WC run on paramontroseite vanadium dioxide(100) surface, 18.5 Å film (remark: doubtful: it includes the strain energy of another functional's geometry) finished: surface energy = 0.6 J/m2
EAM (force field) run on Au3Cu2(001) surface (C2/m), 13.4 Å film finished: surface energy = 1.7 J/m2 [experiment: Cu0.4Au0.6 (alloy): mean surface energy = 0.91 J/m² (1123 K)]
SevenNet-0 (machine-learned potential) run on BaMgO2(001) surface (Pnma), 12.0 Å film finished: surface energy = 0.8 J/m2
SCAN run on Sn2Ge3Se2Te3(11-20) surface (R3m), 8.3 Å film (remark: doubtful: it includes the strain energy of another functional's geometry) finished: surface energy = 0.3 J/m2